Relaxed structures from a DFT study of these cases:
- an S vacancy with added 2 F near the interface of amorphous HfO2 on monolayer WS2
- an S vacancy near the interface of amorphous HfO2 on monolayer WS2

They can include metastable forms and reference structures, such as a clean host or a free molecule. Learned potentials proposed many of the starting structures, and made any amorphous part.

A periodic cell (F2H8Hf46O96S31W16), relaxed in r2SCAN+rVV10:
199
Lattice="12.6808 0 0 0 10.9819 0 0 0 19.6542" pbc="T T T"
S 11.08 1.41 1.437
S 12.665 4.16 1.444
S 11.07 6.867 1.425
S 0.028 9.633 1.437
S 1.586 1.406 1.469
S 9.441 4.106 1.483
S 3.168 4.193 1.54
S 1.593 6.93 1.494
S 7.85 6.852 1.501
S 9.489 9.633 1.46
S 7.835 1.368 1.577
S 6.25 4.128 1.579
S 4.73 6.959 1.613
S 3.195 9.698 1.572
S 6.318 9.689 1.643
S 4.812 1.368 1.779
W 9.534 0.483 3.019
W 12.65 0.487 3.004
W 11.077 3.237 3.016
W 1.536 3.256 3.047
W 9.486 5.957 3.014
W 12.661 5.991 3.014
W 11.105 8.707 2.98
W 3.053 0.544 3.13
W 7.892 3.221 3.107
W 3.123 6.019 3.115
W 6.307 5.958 3.13
W 7.935 8.665 3.07
W 1.582 8.75 3.068
W 4.642 3.291 3.159
W 4.744 8.754 3.193
W 6.439 0.427 3.349
F 4.057 1.772 4.444
S 11.067 6.89 4.547
S 1.432 1.43 4.62
S 11.089 1.404 4.572
S 9.518 4.157 4.607
S 12.631 4.175 4.59
S 7.952 6.842 4.636
S 1.516 6.928 4.637
S 9.558 9.601 4.554
S 12.648 9.638 4.57
S 8.132 1.425 4.673
S 6.298 4.108 4.698
S 3.055 4.219 4.683
S 4.723 6.885 4.71
S 6.443 9.463 4.734
S 3.124 9.701 4.699
F 5.777 0.85 5.205
H 8.965 10.063 6.709
H 11.147 7.433 7.036
H 8.949 3.403 7.182
O 2.39 2.034 7.25
O 11.797 10.639 7.269
O 11.959 2.568 7.353
H 6.207 5.434 7.426
O 12.038 7.507 7.399
O 9.056 10.762 7.364
O 6.633 6.3 7.547
Hf 10.629 1.18 7.574
O 1.494 4.756 7.628
O 3.548 6.615 7.633
O 5.23 3.878 7.799
O 4.216 9.781 7.844
O 8.862 2.801 7.941
O 1.815 9.765 7.984
Hf 3.007 0.515 8.34
O 5.059 1.089 8.311
Hf 3.496 4.723 8.283
Hf 0.941 2.845 8.364
O 10.921 4.976 8.37
Hf 12.563 9.283 8.432
O 7.472 8.957 8.502
Hf 0.012 5.813 8.595
Hf 6.482 2.581 8.667
Hf 3.166 8.205 8.66
Hf 5.886 10.2 8.861
O 1.208 7.5 9.087
O 7.408 0.669 9.261
O 0.932 1.102 9.32
Hf 7.105 7.021 9.275
O 9.019 6.42 9.447
O 10.607 8.833 9.434
Hf 9.001 10.04 9.431
O 10.381 0.705 9.464
O 2.887 3.189 9.598
O 7.376 4.398 9.573
Hf 9.509 4.387 9.635
O 5.201 8.063 9.595
O 0.508 4.252 9.934
O 3.598 5.555 10.166
O 3.064 0.174 10.345
O 0.349 9.69 10.387
O 5.854 2.534 10.539
O 12.089 6.536 10.472
O 11.03 3.179 10.603
O 2.967 8.281 10.796
O 5.696 10.558 10.798
O 8.345 8.527 10.877
O 8.465 2.648 11.034
Hf 10.114 7.34 10.969
O 6.409 6.214 11.117
Hf 1.071 0.515 11.216
Hf 0.787 7.921 11.206
Hf 4.525 6.95 11.331
O 8.781 10.92 11.337
Hf 7.007 1.06 11.446
Hf 10.215 1.559 11.35
O 10.156 5.325 11.408
Hf 2.832 3.994 11.453
Hf 6.748 4.155 11.573
Hf 12.1 4.666 11.663
Hf 3.941 10.17 11.874
O 1.417 5.441 11.988
O 1.691 2.301 12.113
O 11.948 0.751 12.235
O 11.541 8.254 12.16
O 4.78 4.265 12.288
O 5.149 8.589 12.512
O 1.98 10.235 12.52
Hf 8.165 9.287 12.79
O 9.185 7.384 13.018
O 4.443 0.609 13.077
O 6.758 2.432 13.06
O 8.1 4.674 13.057
O 1.417 7.882 13.068
O 3.665 6.552 13.175
O 7.042 10.872 13.207
O 9.713 1.69 13.329
O 12.21 3.574 13.396
O 9.86 9.823 13.554
O 2.691 4.023 13.7
O 12.099 6.146 13.674
Hf 1.701 6.07 14.018
Hf 10.968 7.934 14.092
Hf 11.086 0.354 14.176
Hf 1.238 2.592 14.168
O 5.932 5.953 14.218
Hf 8.442 3.015 14.306
Hf 7.965 6.281 14.418
Hf 4.943 7.751 14.366
O 7.101 8.315 14.427
Hf 1.523 9.449 14.415
Hf 5.805 0.882 14.476
Hf 4.551 4.465 14.461
O 12.162 9.578 14.593
O 1.625 0.542 14.698
O 3.476 9.101 14.876
O 4.698 2.503 15.153
Hf 11.474 4.776 15.196
O 9.905 6.164 15.161
O 12.352 1.76 15.381
O 0.852 4.562 15.351
O 1.294 7.53 15.412
O 10.093 3.268 15.49
O 7.719 4.523 15.536
O 3.35 5.817 15.502
O 7.432 1.787 15.562
O 5.627 10.3 15.714
O 10.089 0.538 15.849
O 9.815 8.713 15.913
O 2.177 2.597 16.137
O 11.895 6.568 16.419
O 5.164 7.794 16.398
O 7.762 6.919 16.502
O 5.201 4.497 16.626
Hf 7.006 8.885 16.629
Hf 1.195 0.723 16.748
O 1.56 9.673 16.68
Hf 3.82 9.513 16.887
Hf 11.129 2.093 17.07
Hf 4.148 2.47 17.12
Hf 10.075 7.109 17.132
O 11.735 4.097 17.189
O 7.988 10.528 17.21
O 3.259 0.535 17.331
Hf 1.137 3.989 17.322
Hf 0.738 7.735 17.273
O 11.98 0.126 17.443
Hf 7.112 5.064 17.355
Hf 10.165 10.181 17.397
Hf 7.656 1.558 17.531
Hf 3.718 5.991 17.47
O 2.986 7.914 17.839
O 1.533 5.93 17.876
O 5.713 1.59 17.954
O 0.458 2.218 18.046
O 11.502 8.463 17.967
O 3.158 4.004 18.08
O 9.657 1.28 18.233
O 7.754 3.439 18.174
O 5.576 9.405 18.199
O 9.085 5.658 18.259
O 8.835 8.495 18.28
O 5.582 6.082 18.548
H 5.779 10.254 18.619
H 9.462 4.863 18.654
H 5.735 6.899 19.04
H 8.698 8.299 19.212

A periodic cell (F2H8Hf46O96S31W16), relaxed in r2SCAN+rVV10:
199
Lattice="12.6808 0 0 0 10.9819 0 0 0 19.6542" pbc="T T T"
S 10.951 6.835 1.448
S 10.947 1.362 1.541
S 9.349 4.061 1.516
S 12.567 4.06 1.532
S 1.421 6.836 1.474
S 4.569 6.86 1.511
S 7.779 6.852 1.451
S 3.003 9.616 1.483
S 6.19 9.622 1.502
S 12.533 9.633 1.466
S 9.372 9.653 1.489
S 1.461 1.352 1.569
S 7.712 1.355 1.551
S 3.053 4.08 1.638
S 6.134 4.096 1.592
S 4.583 1.467 1.77
W 9.362 5.936 3.02
W 12.522 5.929 3.044
W 1.411 8.664 3.031
W 7.787 8.674 3.026
W 10.958 8.678 3.011
W 2.988 0.347 3.13
W 6.18 0.357 3.128
W 12.535 0.438 3.098
W 9.33 0.466 3.087
W 7.762 3.204 3.115
W 10.949 3.192 3.093
W 2.985 5.976 3.093
W 6.212 5.994 3.055
W 4.597 8.678 3.056
W 1.439 3.179 3.166
W 4.618 3.333 3.343
F 4.574 0.579 4.432
S 9.373 4.136 4.639
S 1.382 6.874 4.626
S 4.611 6.881 4.632
S 7.82 6.881 4.597
S 10.927 6.853 4.573
S 2.967 9.491 4.64
S 6.227 9.503 4.643
S 9.376 9.568 4.572
S 12.52 9.561 4.601
S 1.44 1.318 4.69
S 7.718 1.363 4.676
S 10.916 1.354 4.652
S 12.504 4.134 4.663
S 2.917 4.264 4.733
S 6.325 4.304 4.689
F 4.687 2.524 5.154
H 8.999 10.085 6.705
H 11.184 7.442 7.031
H 8.978 3.415 7.177
O 2.432 2.059 7.259
O 12.004 2.576 7.348
O 11.839 10.65 7.271
H 6.245 5.444 7.44
O 12.076 7.517 7.392
O 9.093 10.782 7.364
O 6.675 6.313 7.546
Hf 10.671 1.192 7.568
O 1.527 4.77 7.629
O 3.586 6.625 7.627
O 5.285 3.907 7.823
O 4.26 9.794 7.832
O 8.893 2.811 7.935
O 1.858 9.783 7.976
Hf 3.052 0.532 8.332
O 5.117 1.099 8.28
Hf 3.537 4.731 8.277
Hf 0.979 2.859 8.369
O 10.964 4.982 8.366
Hf 12.606 9.292 8.429
O 7.513 8.97 8.495
Hf 0.052 5.827 8.591
Hf 6.533 2.598 8.665
Hf 3.208 8.219 8.65
Hf 5.928 10.208 8.862
O 1.249 7.516 9.079
O 7.451 0.677 9.264
O 0.973 1.113 9.318
Hf 7.151 7.034 9.273
O 9.066 6.434 9.441
O 10.651 8.846 9.43
Hf 9.044 10.055 9.427
O 10.42 0.716 9.464
O 2.93 3.2 9.597
O 7.425 4.416 9.576
Hf 9.554 4.399 9.635
O 5.244 8.078 9.589
O 0.553 4.267 9.937
O 3.638 5.567 10.16
O 3.112 0.187 10.336
O 0.393 9.702 10.382
O 5.899 2.546 10.534
O 12.134 6.55 10.469
O 11.076 3.192 10.602
O 3.009 8.294 10.788
O 5.738 10.572 10.795
O 8.387 8.539 10.87
O 8.51 2.659 11.029
Hf 10.159 7.354 10.963
O 6.449 6.229 11.114
Hf 1.114 0.528 11.212
Hf 0.833 7.934 11.201
Hf 10.261 1.57 11.344
Hf 4.565 6.963 11.323
O 8.826 10.93 11.336
Hf 7.052 1.072 11.441
Hf 2.876 4.007 11.449
O 10.201 5.339 11.405
Hf 6.792 4.169 11.57
Hf 12.145 4.68 11.662
Hf 3.984 10.184 11.87
O 1.463 5.454 11.986
O 1.736 2.312 12.11
O 11.993 0.763 12.23
O 11.587 8.268 12.155
O 4.825 4.277 12.284
O 5.193 8.602 12.503
O 2.024 10.247 12.513
Hf 8.211 9.301 12.783
O 9.232 7.398 13.011
O 4.486 0.627 13.07
O 6.804 2.445 13.056
O 8.146 4.687 13.051
O 1.462 7.894 13.062
O 3.711 6.563 13.171
O 7.087 10.884 13.2
O 9.759 1.702 13.324
O 12.256 3.584 13.393
O 9.905 9.836 13.551
O 2.738 4.034 13.697
O 12.145 6.156 13.67
Hf 1.748 6.081 14.014
Hf 11.013 7.946 14.086
Hf 11.132 0.367 14.17
Hf 1.285 2.604 14.163
O 5.979 5.965 14.215
Hf 8.49 3.027 14.301
Hf 8.013 6.293 14.412
Hf 4.99 7.764 14.356
O 7.148 8.326 14.418
Hf 1.566 9.461 14.407
Hf 5.85 0.898 14.466
Hf 4.597 4.477 14.458
O 12.207 9.591 14.586
O 1.673 0.554 14.693
O 3.519 9.109 14.862
O 4.745 2.515 15.152
Hf 11.522 4.787 15.193
O 9.953 6.177 15.155
O 0.899 4.571 15.346
O 12.4 1.772 15.377
O 1.337 7.542 15.405
O 10.14 3.28 15.488
O 7.77 4.536 15.53
O 3.396 5.825 15.502
O 7.479 1.8 15.557
O 5.672 10.306 15.689
O 10.136 0.55 15.845
O 9.87 8.723 15.908
O 2.229 2.608 16.134
O 11.943 6.572 16.419
O 5.209 7.806 16.388
O 7.813 6.936 16.497
O 5.25 4.507 16.625
Hf 7.049 8.901 16.61
Hf 1.244 0.734 16.743
O 1.606 9.683 16.672
Hf 3.861 9.521 16.872
Hf 11.179 2.103 17.067
Hf 4.198 2.479 17.121
Hf 10.125 7.12 17.128
O 11.786 4.105 17.186
O 8.036 10.536 17.199
O 3.307 0.544 17.322
Hf 1.189 3.998 17.317
Hf 7.164 5.076 17.348
Hf 0.786 7.742 17.268
O 12.029 0.136 17.438
Hf 10.215 10.191 17.39
Hf 7.707 1.568 17.525
Hf 3.769 5.999 17.468
O 3.034 7.924 17.832
O 5.762 1.582 17.948
O 1.585 5.939 17.87
O 0.509 2.228 18.041
O 11.556 8.472 17.962
O 3.211 4.015 18.083
O 9.704 1.291 18.229
O 7.789 3.448 18.174
O 5.615 9.45 18.168
O 9.136 5.663 18.251
O 8.898 8.509 18.279
O 5.647 6.106 18.529
H 5.809 10.327 18.534
H 9.513 4.869 18.647
H 5.808 6.929 19.007
H 8.768 8.317 19.213

A periodic cell (F2H8Hf46O96S31W16, charge -1, net moment 1 μB), relaxed in r2SCAN+rVV10:
199
Lattice="12.6808 0 0 0 10.9819 0 0 0 19.6542" pbc="T T T"
S 4.319 1.356 1.429
S 2.669 4.114 1.385
S 5.961 4.125 1.363
S 1.133 6.834 1.419
S 4.308 6.846 1.429
S 7.519 6.853 1.443
S 2.726 9.6 1.409
S 1.155 1.308 1.469
S 7.502 1.318 1.454
S 10.678 1.342 1.53
S 9.104 4.072 1.483
S 12.244 4.065 1.472
S 10.668 6.831 1.457
S 5.934 9.594 1.452
S 9.089 9.614 1.507
S 12.239 9.606 1.453
W 4.324 3.269 2.847
W 2.757 0.406 2.999
W 5.893 0.416 2.992
W 1.173 3.154 3.023
W 7.473 3.168 2.999
W 2.725 5.918 2.978
W 5.917 5.924 2.974
W 9.076 5.922 3.02
W 12.26 5.914 3.015
W 1.156 8.652 2.981
W 4.319 8.676 2.982
W 7.484 8.661 3.028
W 10.683 8.657 3.024
W 9.064 0.441 3.069
W 12.274 0.418 3.068
W 10.676 3.179 3.069
F 4.357 1.051 4.252
S 2.802 4.057 4.532
S 5.853 4.062 4.518
S 4.323 6.835 4.537
S 2.731 9.549 4.538
S 1.219 1.332 4.596
S 10.664 1.342 4.635
S 7.422 1.357 4.593
S 9.047 4.092 4.592
S 12.287 4.099 4.599
S 1.176 6.828 4.565
S 7.474 6.824 4.573
S 10.666 6.82 4.579
S 9.077 9.55 4.577
S 12.283 9.543 4.578
S 5.882 9.587 4.579
F 3.277 0.392 6.237
H 9.008 10.096 6.715
H 11.258 7.539 6.988
H 9.023 3.438 7.19
O 11.916 10.683 7.234
O 12.083 2.575 7.33
O 12.146 7.584 7.362
O 9.169 10.778 7.375
Hf 10.739 1.206 7.549
O 2.703 2.563 7.457
H 6.278 5.46 7.467
O 6.768 6.299 7.563
O 1.507 4.871 7.656
O 3.647 6.53 7.73
O 8.948 2.818 7.935
O 5.38 3.891 7.856
O 4.378 9.743 7.923
O 1.949 9.757 7.98
Hf 3.164 0.629 8.148
O 5.243 1.111 8.283
Hf 3.56 4.575 8.299
Hf 1 2.961 8.431
O 11.005 5.003 8.353
Hf 0.044 9.353 8.405
O 7.604 8.963 8.522
Hf 0.077 5.907 8.597
Hf 6.649 2.607 8.689
Hf 3.284 8.197 8.653
Hf 6.019 10.21 8.889
O 1.291 7.56 9.109
O 1.114 1.117 9.191
O 7.559 0.688 9.293
Hf 7.234 7.011 9.294
Hf 9.14 10.054 9.436
O 10.517 0.728 9.453
O 9.16 6.455 9.472
O 10.739 8.848 9.451
O 7.52 4.446 9.597
O 5.359 8.045 9.631
Hf 9.643 4.416 9.656
O 2.929 3.221 9.782
O 0.549 4.332 9.926
O 3.791 5.507 10.228
O 3.213 0.163 10.283
O 0.455 9.775 10.373
O 12.221 6.588 10.527
O 6.006 2.556 10.56
O 11.166 3.204 10.614
O 3.093 8.292 10.781
O 5.846 10.574 10.823
O 8.479 8.553 10.899
O 8.614 2.673 11.032
Hf 10.252 7.372 10.984
Hf 1.279 0.575 11.126
O 6.558 6.223 11.17
Hf 0.904 8.02 11.201
Hf 10.379 1.569 11.341
Hf 4.667 6.97 11.308
Hf 7.168 1.073 11.444
O 10.288 5.351 11.423
O 8.942 10.937 11.35
Hf 3.049 4.032 11.566
Hf 6.912 4.168 11.6
Hf 12.236 4.703 11.688
Hf 4.062 10.197 11.837
O 1.555 5.397 12.037
O 12.115 0.786 12.213
O 1.841 2.308 12.155
O 11.676 8.319 12.179
O 4.99 4.226 12.397
O 5.254 8.613 12.523
O 2.089 10.257 12.481
Hf 8.316 9.312 12.8
O 9.337 7.408 13.038
O 4.56 0.628 13.073
O 6.934 2.428 13.074
O 8.26 4.686 13.084
O 1.572 7.891 13.054
O 3.814 6.526 13.169
O 7.18 10.882 13.204
O 9.869 1.716 13.325
O 12.342 3.591 13.422
O 10.005 9.855 13.572
O 12.235 6.169 13.681
O 2.856 4.024 13.774
Hf 1.851 6.088 14.025
Hf 11.251 0.383 14.148
Hf 11.118 7.962 14.1
Hf 1.382 2.601 14.17
Hf 8.597 3.021 14.32
O 6.088 5.979 14.26
Hf 5.936 0.905 14.45
Hf 8.117 6.301 14.43
Hf 5.07 7.758 14.353
O 7.244 8.336 14.426
Hf 1.664 9.473 14.391
Hf 4.716 4.486 14.51
O 12.313 9.609 14.596
O 1.785 0.554 14.702
O 3.604 9.105 14.871
O 4.857 2.516 15.185
Hf 11.624 4.79 15.203
O 10.053 6.176 15.178
O 12.508 1.765 15.389
O 1 4.586 15.364
O 1.414 7.556 15.402
O 10.245 3.278 15.508
O 3.506 5.87 15.52
O 7.576 1.799 15.571
O 7.872 4.539 15.552
O 5.76 10.324 15.684
O 10.255 0.551 15.835
O 9.987 8.719 15.906
O 2.328 2.605 16.152
O 12.049 6.56 16.446
O 5.305 7.828 16.39
O 7.915 6.952 16.512
Hf 7.136 8.914 16.593
O 5.353 4.521 16.651
O 1.702 9.688 16.678
Hf 1.34 0.734 16.75
Hf 3.953 9.527 16.869
Hf 11.28 2.106 17.07
Hf 4.293 2.466 17.138
Hf 10.233 7.121 17.14
O 11.889 4.103 17.197
O 8.14 10.536 17.191
O 3.4 0.545 17.341
Hf 1.292 4.002 17.325
Hf 0.891 7.748 17.273
Hf 7.263 5.088 17.361
Hf 10.321 10.195 17.371
O 12.129 0.144 17.461
Hf 7.798 1.567 17.532
Hf 3.868 6.014 17.486
O 3.129 7.937 17.839
O 1.697 5.942 17.882
O 5.856 1.57 17.971
O 11.673 8.478 17.96
O 0.612 2.233 18.052
O 3.32 4.017 18.082
O 9.794 1.3 18.218
O 7.869 3.449 18.182
O 5.714 9.477 18.153
O 9.238 5.66 18.256
O 9.034 8.521 18.286
O 5.746 6.154 18.529
H 5.899 10.363 18.503
H 9.617 4.864 18.646
H 5.914 6.987 18.985
H 8.925 8.375 19.23

A periodic cell (F2H8Hf46O96S31W16, charge -2), relaxed in r2SCAN+rVV10:
199
Lattice="12.6808 0 0 0 10.9819 0 0 0 19.6542" pbc="T T T"
S 5.988 4.131 1.328
S 4.326 1.332 1.401
S 2.686 4.108 1.354
S 12.254 4.065 1.445
S 1.145 6.836 1.394
S 4.322 6.847 1.401
S 10.683 6.84 1.439
S 7.537 6.857 1.42
S 2.745 9.605 1.407
S 12.256 9.611 1.446
S 1.182 1.298 1.469
S 7.498 1.314 1.458
S 10.686 1.337 1.531
S 9.13 4.074 1.459
S 5.946 9.613 1.46
S 9.103 9.622 1.5
W 4.364 3.236 2.78
W 2.741 5.91 2.943
W 5.934 5.92 2.942
W 2.799 0.405 3.016
W 5.86 0.436 3.012
W 1.188 3.165 2.989
W 7.488 3.191 2.967
W 9.094 5.921 2.999
W 12.274 5.913 2.99
W 1.169 8.643 2.968
W 4.335 8.661 2.966
W 7.506 8.651 3.014
W 10.698 8.662 3.013
W 9.067 0.44 3.068
W 12.291 0.417 3.062
W 10.692 3.184 3.054
F 4.346 0.838 4.404
S 2.85 4.027 4.479
S 5.853 4.041 4.484
S 1.195 6.809 4.542
S 4.337 6.815 4.51
S 2.748 9.518 4.525
S 10.673 1.345 4.628
S 1.23 1.357 4.575
S 7.42 1.382 4.59
S 9.06 4.096 4.571
S 12.309 4.102 4.575
S 7.487 6.809 4.553
S 10.683 6.819 4.559
S 9.088 9.546 4.57
S 12.302 9.54 4.568
S 5.906 9.566 4.563
F 3.014 0.365 6.303
H 8.989 10.105 6.697
H 11.336 7.538 6.891
H 9.002 3.432 7.178
O 11.935 10.69 7.254
O 12.079 2.582 7.357
O 12.174 7.584 7.367
O 9.177 10.762 7.377
Hf 10.741 1.203 7.526
O 2.726 2.596 7.487
H 6.276 5.471 7.452
O 6.76 6.308 7.575
O 1.502 4.878 7.672
O 3.641 6.53 7.744
O 8.936 2.829 7.939
O 5.386 3.901 7.87
O 4.365 9.76 7.93
O 1.945 9.741 8.056
Hf 3.16 0.645 8.184
O 5.239 1.119 8.278
Hf 3.561 4.573 8.303
Hf 1.003 2.971 8.438
O 11.004 5.005 8.365
Hf 0.04 9.348 8.42
O 7.598 8.964 8.528
Hf 0.075 5.91 8.605
Hf 6.652 2.613 8.684
Hf 3.282 8.199 8.668
Hf 6.014 10.213 8.887
O 1.293 7.544 9.143
O 1.128 1.129 9.207
O 7.553 0.686 9.292
Hf 7.231 7.014 9.3
O 10.502 0.737 9.441
Hf 9.137 10.055 9.43
O 9.156 6.455 9.478
O 10.736 8.848 9.463
O 7.517 4.45 9.605
O 5.355 8.053 9.636
Hf 9.639 4.414 9.656
O 2.941 3.221 9.805
O 0.551 4.329 9.941
O 3.783 5.516 10.241
O 3.209 0.171 10.312
O 0.446 9.776 10.395
O 12.21 6.586 10.539
O 6.007 2.556 10.558
O 11.162 3.205 10.622
O 3.094 8.3 10.799
O 5.836 10.578 10.823
O 8.472 8.552 10.903
O 8.611 2.67 11.029
Hf 10.244 7.371 10.99
Hf 1.276 0.575 11.14
O 6.554 6.224 11.176
Hf 0.898 8.018 11.214
Hf 10.374 1.565 11.334
Hf 4.665 6.975 11.315
O 8.936 10.935 11.348
Hf 7.163 1.072 11.443
O 10.279 5.349 11.43
Hf 3.044 4.044 11.577
Hf 6.907 4.167 11.603
Hf 12.229 4.704 11.694
Hf 4.058 10.195 11.853
O 1.545 5.408 12.049
O 12.108 0.789 12.214
O 1.834 2.313 12.168
O 11.669 8.317 12.188
O 4.986 4.223 12.402
O 5.26 8.615 12.532
O 2.086 10.261 12.498
Hf 8.308 9.311 12.803
O 9.331 7.408 13.042
O 4.559 0.628 13.086
O 6.933 2.427 13.074
O 8.257 4.685 13.084
O 1.569 7.896 13.067
O 3.808 6.528 13.169
O 7.175 10.882 13.205
O 9.864 1.717 13.321
O 12.337 3.598 13.432
O 9.997 9.858 13.572
O 12.232 6.177 13.697
O 2.85 4.032 13.784
Hf 1.845 6.093 14.037
Hf 11.244 0.387 14.148
Hf 11.11 7.965 14.108
Hf 1.376 2.607 14.18
Hf 8.593 3.02 14.323
O 6.085 5.981 14.255
Hf 8.114 6.301 14.433
Hf 5.065 7.757 14.361
O 7.241 8.335 14.432
Hf 1.658 9.476 14.405
Hf 5.937 0.905 14.46
Hf 4.713 4.49 14.517
O 12.306 9.614 14.595
O 1.779 0.558 14.709
O 3.599 9.105 14.877
O 4.851 2.516 15.183
Hf 11.62 4.794 15.215
O 10.052 6.178 15.184
O 12.501 1.768 15.389
O 0.998 4.592 15.375
O 1.399 7.56 15.414
O 10.241 3.279 15.507
O 7.867 4.539 15.548
O 3.509 5.887 15.52
O 7.574 1.8 15.576
O 5.756 10.322 15.687
O 10.25 0.552 15.833
O 9.985 8.717 15.905
O 2.319 2.608 16.156
O 5.302 7.828 16.392
O 12.043 6.556 16.469
O 7.914 6.946 16.51
O 5.354 4.524 16.639
Hf 7.134 8.905 16.607
O 1.696 9.691 16.683
Hf 1.336 0.737 16.756
Hf 3.954 9.532 16.876
Hf 11.275 2.105 17.074
Hf 4.288 2.47 17.138
O 11.884 4.101 17.201
Hf 10.227 7.125 17.15
O 8.136 10.536 17.173
O 3.398 0.548 17.333
Hf 1.288 4.004 17.337
Hf 0.886 7.751 17.288
Hf 7.268 5.083 17.365
Hf 10.314 10.199 17.375
O 12.124 0.144 17.453
Hf 7.791 1.56 17.544
Hf 3.869 6.022 17.493
O 3.121 7.941 17.833
O 1.696 5.946 17.88
O 5.85 1.581 17.962
O 11.661 8.488 17.959
O 0.604 2.232 18.051
O 3.32 4.025 18.067
O 9.793 1.285 18.215
O 7.888 3.442 18.164
O 5.712 9.463 18.153
O 9.231 5.66 18.25
O 9.012 8.526 18.276
O 5.751 6.139 18.51
H 5.896 10.32 18.566
H 9.603 4.892 18.701
H 5.922 6.892 19.087
H 8.893 8.411 19.225
